crystal  space group  method  E_form [eV atom⁻¹]
Cs6Cu12ScTi2Mo2ReTe8Se12S4  C2  DFT-r2SCAN  -0.72
Si5O4Se6  C222_1  DFT-r2SCAN  -1.46
KZr10O2N9  R3m  DFT-r2SCAN  -2.09
Cs16K2Ti4O17  P-1  DFT-r2SCAN  -2.12
ZrNiSn  P-62m  DFT-r2SCAN  -0.55
Tl2CaSe2  R-3m  rev-vdW-DF2  -1.04
BiCuMg2W4O16  P2/c  DFT-HSE06  -2.08
Na2Zn11S12  P-4m2  DFT-r2SCAN  -1.01
w-BAs  -  DFT-r2SCAN  -0.09
ordered In0.875Al0.125As  F-43m  r²SCAN+rVV10  -0.38
Na4Hf3Ti9N16  Pm  DFT-r2SCAN  -1.61
Sn2Nb2O7  C2  DFT-r2SCAN  -2.29